| compound | symmetry | case | method | remark | mean electron effective mass [m_e] |
|---|---|---|---|---|---|
| W4S7Te | Cm, #8 | - | PBE+D3(BJ) | - | 0.54 |
| Zr3Ge3N8 | Imm2, #44 | under uniaxial strain of +2% in the [001] direction, other dimensions fixed | PBE | - | 0.26 |
| HfTiO4 | I41md | at 15 GPa | BLYP | - | 2.04 |
| Sc2BeP2Te | P-6m2, #187 | - | PBEsol | doubtful: the gap is so narrow that the bands may be inverted | 0.65 |
| Zn2AsBr | P2, #3 | -1.6% isotropic strain within the (001) plane | PBE+D3(BJ) | doubtful: the gap is so narrow that the bands may be inverted | 0.39 |
| TiZr3O8 | I-42m, #121 | -1.5% isotropic strain within the (001) plane | PBE | - | 3.03 |
| PbTiO3 | P4mm | - | LDA | doubtful | 0.73 |
| TiZr2HfO8 | I-42m, #121 | - | PBEsol | - | 2.89 |
| Zr4S7Se | P3m1, #156 | - | PBEsol | doubtful: the gap is so narrow that the bands may be inverted | 0.54 |
| Cd8S4Se3Te | P3m1, #156 | - | r2SCAN | doubtful: the gap is so narrow that the bands may be inverted | 0.11 |
| HfSi4C5 | R3m, #160 | - | rev-vdW-DF2 | - | 0.69 |
| PbSi5N8 | Pm, #6 | - | PBE | - | 0.56 |
| Sc2PbSnO6 | R3 | +2.25% shear strain between [1-100] and [11-20] | PBEsol | - | 0.76 |
| TaScO4 | I-4m2, #119 | uniaxial strain ∥ [100]: -3% | GLLB-SC | doubtful | 0.66 |
| beta-HgCu2I4 | - | - | GFN1-xTB (tight binding) | - | 0.23 |
| B2AlGaO6 | R-3, #148 | pressurized to 15 GPa | PBE | - | 0.78 |
| CaCdZn6S8 | P-42m | - | PBE | - | 0.18 |
| GeSiN2O | Cm, #8 | uniaxial strain ∥ [100]: -2% | PBE+D3 | - | 0.46 |
| GaAl2P3 | C222 | -1% biaxial strain in the (010) plane | LDA | doubtful | 0.34 |
| InBN2 | P3m1 | - | SCAN | - | 0.19 |
| Ge8SSe4Te3 | Pm, #6 | under uniaxial strain of +4.5% in the [010] direction, other dimensions fixed | r2SCAN | - | 0.30 |
| Zn3MgO4 | P3m1, #156 | uniaxial strain ∥ [0001]: -1% | PBEsol | doubtful: the differences between the cells may be largely numerical noise or rounding | 0.20 |
| SnCa2GeF8 | P4mm, #99 | - | r2SCAN+rVV10 | - | 0.72 |
| WLa2O6 | I-42m, #121 | - | r2SCAN | doubtful | 4.12 |